Computed values

Within B3LYP, Ag16Al8B8OS31 in P1 is found to have a computed band gap with spin-orbit coupling of 3.25 eV, a density of 4.06 g/cm³ and an energy above competing phases of 101 meV/atom.